{"formula": "reaction Ti(cyclo[CCHCHCHCH])(N(CH3)2)3* → Ti(N(CH3)2)3* + cyclo[CCHCHCHCH]* on Si-terminated C54-TiSi2(111)", "xc": "rev-vdW-DF2", "remark": "DFT didn't follow the whole path", "stretched Ti-C bond length in the TS geometry (bond breaking) [Å]": 3.32, "ν‡ (magnitude of the imaginary frequency, fixed slab) [cm⁻¹]": 64, "net atomic Bader charges summed over the adsorbate in the transition state [e]": -1.50, "ΔZPE‡ (forward) [eV]": -0.06}